Computed values

Q: What does r2SCAN+rVV10 with HSE06 band edges give for Y2O3(110) (Ia-3) on top of CdSe(110) (F-43m)?
A: The valence-band edge of the film above that of the substrate is -1.21 eV and the conduction-band edge of the film above that of the substrate is 3.07 eV.

Task: estimate the r2SCAN+rVV10 result for a NbN(100) (Fm-3m)/CaPtO3(011) (Cmcm) junction (remark: this method failed a lab check: work of separation).
Answer: ideal work of separation 3.20 J/m2

Task: estimate the DFT-r2SCAN result for HfTa3Si2 (space group Fmm2).
Answer: average volume per atom 17 A^3/atom

Q: What does r2SCAN+rVV10 give for Pm-3m ThTe(100) on Fm-3m PbSe(100) (remark: this method failed a lab check: work of separation)?
A: The ideal work of separation is 2.43 J/m2.

Q: What does r2SCAN+rVV10 give for Pm-3m LaPb3(100) on R-3m SrZrN2(10-14) (remark: this method failed a lab check: work of separation)?
A: The ideal work of separation is 1.46 J/m2.

Task: estimate the DFT-r2SCAN result for an amorphous SiO2/HfO2 stack with an oxide layer whose cations are 75% germanium and 25% gallium (remark: a learned potential made the glass).
Answer: threshold voltage shift 0.097 V, thickness gain 2.57 Å and formation energy per cation from the crystalline oxide 0.339 eV

Task: estimate the r2SCAN+rVV10 result for a Rb2PtS2(001) (Immm)/CsHgF3(100) (Pm-3m) junction.
Answer: ideal work of separation 1.08 J/m2, shortest distance across the interface 2.70 Å and interfacial dipole shift -2.62 eV

Q: What does r2SCAN+rVV10 give for a Sb(0001) (R-3m)/Sb2S3(100) (Pnma) junction (remark: this method failed a lab check: work of separation)?
A: The ideal work of separation is 0.254 J/m2.

Task: estimate the r2SCAN+rVV10 with HSE06 band edges result for BeTe(110) (F-43m) on top of Cr2O3(01-12) (R-3c).
Answer: valence-band edge of the film above that of the substrate 2.65 eV and conduction-band edge of the film above that of the substrate 0.488 eV

Task: estimate the r2SCAN+rVV10 result for a BaO(100) (Fm-3m)/AlSb(100) (F-43m) junction.
Answer: ideal work of separation 1.20 J/m2, shortest distance across the interface 1.76 Å and interfacial dipole shift -3.51 eV

Q: What does r2SCAN+rVV10 with HSE06 band edges give for HoAs(100) (Fm-3m)/HfPdSn(100) (F-43m) (remark: this method failed a lab check: a barrier's change between two metals on one substrate; 4f levels left out)?
A: The n-type Schottky barrier height is 0.287 eV and the p-type Schottky barrier height is 0.294 eV.

Task: estimate the r2SCAN+rVV10 result for a Ba4Ta2O9(10-12) (P63/m)/ScAlN2(010) (Pmc21) [wurtzite (10-10)] junction, fit 3.
Answer: ideal work of separation 1.04 J/m2, shortest distance across the interface 2.02 Å and interfacial dipole shift -0.917 eV

Q: What does r2SCAN+rVV10 give for a LaN(100) (Fm-3m)/InP(100) (F-43m) junction?
A: The shortest distance across the interface is 1.72 Å and the interfacial dipole shift is -1.95 eV.

Q: What does r2SCAN+rVV10 give for a CuCl(110) (F-43m)/CuInS2(110) (I-42d) junction?
A: The ideal work of separation is 0.826 J/m2, the shortest distance across the interface is 2.19 Å and the interfacial dipole shift is 0.0515 eV.

Task: estimate the r2SCAN+rVV10 with HSE06 band edges result for TbAs(100) (Fm-3m)/BaO(100) (Fm-3m) (remark: this method failed a lab check: a barrier's change between two metals on one substrate; 4f levels left out).
Answer: n-type Schottky barrier height 1.28 eV and p-type Schottky barrier height 1.95 eV

Q: What does r2SCAN+rVV10 with HSE06 band edges give for F-43m SiGe(110) on F-43m ScPtSb(110)?
A: The valence-band edge of the film above that of the substrate is -0.329 eV and the conduction-band edge of the film above that of the substrate is -0.0978 eV.